formula, space group, theory, B0 [GPa]
Cs8In2O7, P21/c, DFT (r2SCAN), 31
Hf2Be2Ga, P4/mbm, DFT (r2SCAN), 132
Ga₃In₂₈BiO₄₈, "P1̄, No. 2", DFT (r2SCAN), 169
Al₅Ag, "P3̄m1, No. 164", DFT (r2SCAN), 96